Q: What does PBEsol ΔSCF on r2SCAN+rVV10 geometries give for a C atom (in C11H25HfN3; bonded to 3 H and N; C-N 1.47 Å) of reacted HfCp(NMe2)3 (turned into C11H25HfN3 (with H2 from the slab, on O)) on hydroxyl-covered β-Ga$_{2}$O$_{3}$(010) slab with 5.8 terminal and 5.8 bridging OH per nm² of surface (coverage 0.73 per nm²) (remark: not checked against measurements; other products may be lower)?
A: The C 1s BE shift with respect to C attached to 3 H and one N in the free CpHf(NMe2)3 molecule is 0.87 eV.

Q: What does PBE0-D3(BJ)//ωB97X-D3(BJ) give for the reactant complex of the gas-phase protolysis Co(tmeda)Cl2 + CH3CH(CH3)OH → Co(CH3CH(CH3)O)(tmeda)Cl + HCl (quartet; tmeda: tetramethylethylenediamine) (remark: not checked against measurements)?
A: The ΔH_298 with respect to the isolated reactants is -47.0 kJ/mol.

Task: estimate the harmonic transition-state theory on rev-vdW-DF2 result for the reaction Co(tmeda)* → Co(CH3N(CH2)CH2CH2N(CH3)CH3)* + H* on Co/Si-terminated CoSi2(110) (tmeda: tetramethylethylenediamine) (remark: this method missed its lab check on barriers).
Answer: log10 k$_{f}$(200 °C) in s⁻¹ 3.4, log10 k$_{f}$(300 °C) in s⁻¹ 5.3, log10 k$_{f}$(400 °C) in s⁻¹ 6.6 and log₁₀(k_−1/s⁻¹), reverse step, per site with θ = 1 for each reacting adsorbate, T = 300 °C 4.5

Task: estimate the ωB97M-V/SMD//B3LYP-D4 result for the cleavage of the Si–N bond in the silicon nitride model cluster Si(NH$_{2}$)$_{2}$F-NHSiH$_{3}$ by aqueous HF$_{2}$⁻ in the presence of NH$_{4}$⁺ (3 further explicit waters, etchant at 1 mol/L, its parts already together, an alternative to the lowest path found, associative path) (remark: this method missed its lab check; ωB97M-V's Si-N barriers are far below those from measured etch rates).
Answer: largest free energy barrier at 25 °C measured from the reactants or any preceding minimum 57.4 kJ/mol

Q: What does r2SCAN+rVV10 on r2SCAN geometries give for cleavage through a sheet of Au on Ru sites in the (0001) plane of Ru (P63/mmc) (3.95 Au per nm² or 1 per 4 primitive cells of the plane, neutral cell, cut between atomic planes 2.13 Å apart) (remark: the same calculation in r2SCAN missed its lab check)?
A: The change in relaxed cleavage energy per gold atom (energy of segregation from the crystal to the cleaved surface, negative means embrittlement) is -1.71 eV and the relative change in relaxed W$_{sep}$ vs. the pure crystal is -16.5 %.

Q: What does DD-r2SCAN give for $\mathrm{Re_{Al}}$ in alpha-Al$_{2}$O$_{3}$ (net spin 1 μB at charge +3 and 2 μB at charge +2)?
A: The (3+/2+) CTL above the VBM is 1.85 eV and the (3+/2+) CTL below the CBM is 8.30 eV.

Q: What does PBE0-D3(BJ)/SMD//B3LYP-D4 give for the aqueous cleavage of the Ge-Ge bond of Ge(SiH3)2(OH)-GeH3 (a cluster model of SiGe) by HF2⁻ (3 further explicit waters, etchant at 1 mol/L, direct path with no adduct) (remark: this method missed its lab check)?
A: The ΔG(INT) relative to isolated reactants (bond cleaved, new group on central atom, T = 25 °C) is 119.1 kJ/mol and the Gibbs free energy of the second transition state (H transfer) relative to the separated reactants at 25 °C is 128.4 kJ/mol.

Q: What does r2SCAN meta-GGA give for an In atom (neighbours O at 2.02, 2.08, 2.08 and 2.09 Å; nearest metal Ga at 3.17 Å; 6.15 Å from the defect) at an O vacancy holding one H (charge 0; as H on metal; the missing O was bonded to 2 In and 1 Ga; nearest metals Ga at 1.6 Å, In at 1.7 Å, Ga at 3.3 Å, In at 3.4 Å and Zn at 3.5 Å) in amorphous mixed oxide of indium, gallium and zinc in the atomic proportions 2:1:2 (remark: not checked against measurements; a learned potential made the glass; it may ionize in a larger cell; this method's Ga and In couplings were 30 to 70% too small in two measured radicals; the isotropic part lacks core polarization; this form is never the stable one in HSE06)?
A: The ¹¹⁵In Fermi contact hyperfine coupling is 44.3 MHz, the ¹¹⁵In HFCC (smallest-magnitude principal component) is 43.4 MHz, the principal value of A(¹¹⁵In) with the second-largest magnitude is 43.5 MHz and the principal value of A(¹¹⁵In) with the largest magnitude is 46.0 MHz.

Task: estimate the HSE06 hybrid DFT result for the ($\mathrm{La_{Hf}}$–$\mathrm{La_{Hf}}$) defect complex in ferroelectric orthorhombic HfO$_{2}$ (charge -1, spin 1/2, about C1 symmetry, nucleus: O with 3 Hf at 2.13 to 2.23 Å and 1 O at 2.25 Å, with the most spin) (remark: this charge is never the stable one; the defect's images may have set the spin's place; the electron may be partly the host's own).
Answer: spin-up minus spin-down p occupation in the atom's PAW sphere 0.453 electrons

Q: What does binary-encounter-Bethe (BEB) theory on G0W0 levels//ωB97X-D3(BJ) give for gaseous CHClI2 (name: chlorodiiodomethane) (remark: not checked against measurements)?
A: The total electron-impact ionization cross section at 10 eV is 0.0899 Å², the total electron-impact ionization cross section at 12 eV is 1.56 Å², the total electron-impact ionization cross section at 15 eV is 4.37 Å², the total electron-impact ionization cross section at 20 eV is 8.47 Å², the total electron-impact ionization cross section at 30 eV is 13.4 Å² and the total electron-impact ionization cross section at 50 eV is 16.5 Å².

Q: What does GGA-PBEsol give for a single cobalt adatom on Cu(111) whose surface layer is a quarter Zr (remark: the same calculation in r2SCAN+rVV10 missed its lab check on metal adatoms; the adatom is metastable, as it's lower once it enters or rearranges the surface; functionals disagree on its spin; the added element's arrangement is assumed)?
A: The ΔE$_{ads}$ from the free atom (negative = exothermic) is -4.237 eV.

Q: What does ωB97M-V//r2SCAN+rVV10 give for the reaction OH* + H* → H2O(g) (recombinative desorption) at an adatom and the nearest rest atom (N-H and Ga-OH) on otherwise H-terminated GaN(0001)-(2×2) with N adatoms (1.05 nm² cell) (remark: not checked against measurements; other bonds change too)?
A: The ΔE to the non-interacting products (reaction energy) is 3.70 eV, the reaction energy with products still adsorbed is 0.00 eV and the product desorption energy is 3.70 eV.

Task: estimate the harmonic transition-state theory on optB88-vdW//rev-vdW-DF2 result for the step SiH$_{2}$Cl$_{2}$* → SiH$_{2}$Cl* + Cl* on Cl-precovered NiSi(111) (Ni/Si termination, 6.9 Cl nm⁻²) (1.16 nm² cell) (remark: the same calculation in rev-vdW-DF2 missed its lab check on clean surfaces' barriers; the layer rearranges into a higher form than its reference, and a lower one may exist).
Answer: log₁₀(k_−1/s⁻¹), reverse step, per site with θ = 1 for each reacting adsorbate, T = 300 °C 2.0

Task: estimate the PBE0-D3(BJ)/SMD//B3LYP-D4 with no outer waters result for the aqueous conversion of [Y(C4H5O6)(H2O)6]²⁺ (dodecahedral, singlet, ligand bound by 1 alcohol OH and 1 carboxyl O, protonated at alcohol O, carboxyl O and coordinated alcohol O) to [Y(C4H5O6)(H2O)7]²⁺ (dodecahedral, singlet, ligand bound by 1 carboxyl O, protonated at alcohol O ×2 and carboxyl O) (balanced by liquid water; ligand, in any protonation state: L-tartrate) (remark: not checked against measurements).
Answer: change in standard Gibbs free energy at 25 °C 25.9 kJ/mol

Task: estimate the r2SCAN+rVV10 result for the reaction Si-Si + CH3OH → Si-OCH3 + H-Si of one molecule with one Si-Si bond in a-SiC:H (42 at.% H, Si$_{40}$C$_{44}$H$_{60}$) (at one 2.47 Å bond picked as typical, with the attacked Si bonded to 3 C and 1 Si, and the leaving Si to 3 C and 1 Si at angles of 94°, 119° and 126° to the bond, at the transition state) (remark: the glass is a bond-switching model).
Answer: Bader effective charge of the Si being attacked 2.50 e, Bader charge on the leaving Si atom 2.24 e, Bader charge of the molecule-derived O -1.22 e and Bader charge on the transferred H atom -0.12 e

Task: estimate the r2SCAN+rVV10 result for $\mathrm{Au_{Mg}}$ in cubic ordered Mg$_{0.75}$Cd$_{0.25}$Te (P$\bar{4}$3m) (an ordered alloy) (remark: this charge state isn't settled).
Answer: d$_{min}$(Au–Te), q = +1 2.70 Å and magnitude of the Au displacement from its lattice site for defect charge +1 0.16 Å

Q: What does HSE06 hybrid DFT give for N_O near the a-Al$_{2}$O$_{3}$/a-InGa$_{3}$Zn$_{2}$O$_{8}$ interface (0.7 Å into the amorphous Al2O3 from interface 1, at a site bonded to 3 Al) (remark: one site in one model)?
A: The total spin moment in charge state 0 is 1 μB, the d(N–Al), shortest bond of the N atom, q = 0 is 1.848 Å, the IAO charge of the N atom, charge state 0 is -0.77 e and the largest Hirshfeld atomic magnetic moment, on N, in charge state 0 is 0.72 μB.

Q: What does harmonic transition-state theory on optB88-vdW//rev-vdW-DF2 give for the reaction Ni(CH3CH(CH2)CH3)Cl* → NiCl* + CH3CH(CH2)CH3* on Al-terminated Ni2Al3(10-11) (remark: the same calculation in rev-vdW-DF2 missed its lab check on barriers)?
A: The log10 k$_{f}$(200 °C) in s⁻¹ is 10.4, the log10 k$_{f}$(300 °C) in s⁻¹ is 10.8, the log10 k$_{f}$(400 °C) in s⁻¹ is 11.1 and the log₁₀(k_−1/s⁻¹), reverse step, per site with θ = 1 for each reacting adsorbate, T = 300 °C is 7.8.

Q: What does RPBE ΔSCF on r2SCAN+rVV10 geometries give for a C atom (in C5MoO5; bonded to O, and to 3 Pt of the surface) of reacted Mo(CO)6 (split into C5MoO5 (on Pt) and CO (on Pt)) on clean Pt(111) surface (coverage 0.94 per nm²) (remark: not checked against measurements; other products may be lower)?
A: The C 1s core-level shift (work function of the adsorbate-free surface added) with respect to C bound to O and Mo in gaseous molybdenum hexacarbonyl is -1.80 eV.

Q: What does HSE06 hybrid DFT give for the ($\mathrm{B_{Si}}$–$\mathrm{P_{Si}}$) defect complex in zircon-type HfSiO$_{4}$ (in its lowest form at each charge) (remark: the supercell may bias an open shell's anisotropy; not checked against measurements)?
A: The linear strain dependence of the formation energy under in-plane biaxial tension on (001), defect charge +1, Fermi level pinned at the valence band edge is 39 meV/%, the strain derivative of the defect formation energy for uniaxial stress along [100] (tensile strain positive), charge state +1, E$_{F}$ at the VBM, minimum over defect orientations is -13 meV/% and the formation energy change per unit tensile strain under [100] uniaxial stress, highest value over orientations, q = +1, E$_{F}$ at the valence band maximum is 50 meV/%.

Q: What does r2SCAN meta-GGA give for S on O's site next to a vacancy of O in wurtzite ZnO (P63mc) (charge 0, Cs symmetry)?
A: The mean S–Zn distance (defect S to 4 Zn neighbours) is 2.257 Å and the net integrated spin magnetization is 0 μB.

Task: estimate the dielectric-dependent r2SCAN hybrid on r2SCAN geometries result for W dopant on the Ge lattice site at the Shockley partial with 90° between its line and Burgers vector in cubic Ge (Fd$\bar{3}$m) (Burgers vector 1/6⟨112⟩, line along ⟨110⟩, glide plane (111), core structure: glide set, with the double-period reconstruction, one defect per 16.1 Å of line) (remark: the same calculation in r2SCAN missed its lab check in Si; an electronic state is unsure).
Answer: dislocation binding energy with the Fermi level at the middle of the band gap, positive if attractive, defect charge 0 in the bulk and -1 at the dislocation core 0.88 eV

Task: estimate the rev-vdW-DF2 on r2SCAN+rVV10 geometries result for the reaction Se-Se + CH3OH → Se-OCH3 + H-Se of one molecule with one Se-Se bond in GeSe$_{2}$ in the amorphous state (at one 2.35 Å bond picked as typical, with the attacked Se bonded to 1 Se and 1 Ge, and the leaving Se to 1 Se and 1 Ge at an angle of 100° to the bond) (remark: barely checked against measurements; a learned potential made the glass; probably about 0.2 eV too low, to judge by coupled cluster on molecules; the highest of 2 saddles).
Answer: energy of the activated complex relative to the free gas and the bare glass 1.71 eV and E$_{TS}$ − E(lowest state of the molecule beside the bond) 2.13 eV

Q: What does r2SCAN+rVV10 give for one Ar atom in LaAlO$_{3}$ in the amorphous state (at one cell's bottleneck, in a ring of 1 Al, 3 La and 4 O atoms, centred 1.14 Å from the nearest atom of the undisturbed glass, closest contact Ar to O 2.52 Å) (remark: a learned potential made the glass; bonds of the glass change)?
A: The length of the diffusive jump over the energy barrier is 5.3 Å, the Δr$_{max}$ of the glass atoms (initial to final state of the jump) is 1.1 Å, the single-hop migration barrier from the shallower site (coarser settings) is 0.67 eV and the diffusion barrier of that individual hop from its more stable site, with coarser settings is 1.66 eV.

Q: What does r2SCAN+rVV10//rev-vdW-DF2 give for the reaction HfNBr2* + H* → HfNBr* + HBr* on Hf/N-terminated HfN(100) (remark: the same calculation in rev-vdW-DF2 missed its lab check; freeing the products takes more than this barrier; a much lower path may exist; the path's real top is probably higher; only an estimate, as no saddle converged; a reactant or product has no intact minimum)?
A: The activation energy relative to the separately adsorbed reactants is 3.34 eV.

Task: estimate the ωB97M-V//ωB97X-D3(BJ) result for the gas-phase reaction SiH$_{3}$N(CH$_{3}$)$_{2}$ + HBr → SiH$_{3}$Br + HN(CH$_{3}$)$_{2}$.
Answer: 298 K reaction enthalpy -36.2 kJ/mol, Δ$_{r}$G(100 °C, 1 bar) -39.4 kJ/mol, Δ$_{r}$G(200 °C, 1 bar) -40.2 kJ/mol, Δ$_{r}$G(300 °C, 1 bar) -40.8 kJ/mol and Δ$_{r}$G(400 °C, 1 bar) -41.3 kJ/mol

Task: estimate the ωB97X-D3(BJ) result for the transition state of the gas-phase abstraction Rh(MeCp)(chd) + O → Rh(cyclo[C(CH2)CHCHCHCH])(chd) + OH (triplet path; chd: 1,3-cyclohexadiene).
Answer: modulus of the imaginary frequency ω‡ 2268 cm-1, r(Rh–O) for the extra bond linking the two reactants 1.90 Å, Mayer bond order for the additional inter-reactant Rh-O bond 0.91, Hirshfeld group charge Q of the atoms originating from the first reactant 0.32 e and integrated spin density on the atoms of reactant 1 1.34

Task: estimate the HISS result for the ($\mathrm{N_{Si}}$–$\mathrm{Pt_{Si}}$) defect complex in Si (net spin 0 μB at charge +1 and 1 μB at charge 0) (remark: one charge is never the lowest (negative U); this method missed its lab check).
Answer: (+/0) CTL above the VBM 0.67 eV and (+/0) CTL below the CBM 0.75 eV

Q: What does r2SCAN+rVV10 give for the band of the antisymmetric deformation of CH3 bonded to Al (mixed with the antisymmetric deformation of CH3 bonded to Al and Rh; 3 modes per cell) at the reacting site after the step AlMe3 → AlMe2* + Me* on clean Rh(111) surface (1.0 nm² cell) (remark: not checked against measurements; the product may have lower forms)?
A: The infrared intensity per cell for polarization perpendicular to the surface is 0.1 km/mol.

Task: estimate the TASK result for interstitial H near the interface of amorphous SiO2 on β-Ga2O3(010) (0.0 Å into the β-Ga2O3 from interface 2, bonded to 1 O at charge +1, bonded to 1 Ga at charge -1) (remark: one site in one model; a metastable level in HSE06; the H stays a proton, with its electrons on the stack's own atoms; the same calculation in HSE06 missed its lab check).
Answer: ε(+1/0) − E$_{VBM}$(β-Ga$_{2}$O$_{3}$) 3.89 eV and ε(0/-1) − E$_{VBM}$(β-Ga$_{2}$O$_{3}$) 3.29 eV

Q: What does r2SCAN on HSE06 geometries give for the ($\mathrm{C_{N}}$–$\mathrm{C_{N}}$) defect complex in c-BN (charge -1, spin 1/2, about C2v symmetry, nucleus: C with 4 B at 1.56 to 1.62 Å, part of the defect and with the most spin, mean of 2 alike)?
A: The Voronoi spin population of the atom is 0.241 electrons.

Task: estimate the optB86b-vdW on r2SCAN geometries result for migration of the Ru interstitial in hexagonal Ti (P6$_{3}$/mmc) (remark: the same calculation in r2SCAN missed its lab check).
Answer: highest transition-state energy, with the substitutional dopant as the zero of energy 1.58 eV